DFT results

## Si(100)-(2×1) passivated with one Br per dimer atom (two per dimer), etch step Br2(g) → Br (near the surface, with no covalent bond to it) + Br (on its neighbour Si), with none of the surface's bonds parted, where Br isn't free, but shares its unpaired electron with Br, 2.9 Å away (the first reaction of Br2 near the Si-Si back bond of (*Si)2(*SiBr)SiBr), surface unit cell of 1.18 nm²
transition-state theory on rev-vdW-DF2//r²SCAN+rVV10 results
remark: r2SCAN+rVV10 missed its lab check on barriers; a higher saddle may lie on the way; a lower path may exist; a spin crossing wasn't calculated; a structure isn't fully relaxed; another bond may react more easily; the saddle may be that of another motion
log10 of the rate of crossing the barrier in s⁻¹ (from the gas at 1 Torr, per free site, 25 °C): -18.5
log10 of the rate of crossing the barrier in s⁻¹ (from the gas at 1 Torr, per free site, 250 °C): -9.4
log10 of the rate of crossing the barrier in s⁻¹ (from the gas at 1 Torr, per free site, 600 °C): -4.3
log10 of the rate constant of crossing the barrier in s⁻¹ (from the adsorbed state, 25 °C): -11.6
log10 of the rate constant of crossing the barrier in s⁻¹ (from the adsorbed state, 250 °C): -1.1

## amorphous SiO2 slab terminated with OH at an areal density of 4.1 nm⁻², etch step (*O)2Si(OH)2 + H2O(g) → (*O)Si(OH)3 + *OH (H2O breaking the Si-O back bond, with a neighbouring group of the surface as the proton's relay; once the site has reacted with 1 H2O), at the Si atom initially coordinated to four O atoms at 1.61, 1.63, 1.63 and 1.63 Å, breaking the 1.63 Å bond, 1.45 nm² supercell
transition-state theory on HSE06-D3(BJ)//r²SCAN+rVV10 with a ωB97M-V cluster correction results
remark: r2SCAN+rVV10 missed its lab check on barriers; one patch of a glass that a learned potential made; one site of one small amorphous model; the surface is metastable, as it has a lower form
log10 of the rate of crossing the barrier in s⁻¹ (from the gas at 1 Torr, per free site, 250 °C): -11.6
log10 of the rate of crossing the barrier in s⁻¹ (from the gas at 1 Torr, per free site, 600 °C): -6.5
log10 of the rate constant of crossing the barrier in s⁻¹ (from the adsorbed state, 25 °C): -21.1
log10 of the rate constant of crossing the barrier in s⁻¹ (from the adsorbed state, 250 °C): -7.2
log10 of the rate constant of crossing the barrier in s⁻¹ (from the adsorbed state, 600 °C): 0.2

## Si0.5Ge0.5(100) 2×1 with a single Cl bonded to each dimer atom, etch step (*Ge)(*Si)SiCl2 + HCl(g) → (*Si)SiCl3 + *GeH (HCl breaking the Si-Ge back bond; once the site has reacted with 1 HCl), surface unit cell of 1.22 nm²
transition-state theory on HSE06-D3(BJ)//r²SCAN+rVV10 results
remark: r2SCAN+rVV10 missed its lab check on barriers; includes the strain of a crowded layer; one random arrangement of the alloy
log10 of the rate of crossing the barrier in s⁻¹ (from the gas at 1 Torr, per free site, 25 °C): -23.9
log10 of the rate of crossing the barrier in s⁻¹ (from the gas at 1 Torr, per free site, 250 °C): -12.6
log10 of the rate of crossing the barrier in s⁻¹ (from the gas at 1 Torr, per free site, 600 °C): -6.5
log10 of the rate constant of crossing the barrier in s⁻¹ (from the adsorbed state, 25 °C): -17.9
log10 of the rate constant of crossing the barrier in s⁻¹ (from the adsorbed state, 250 °C): -5.6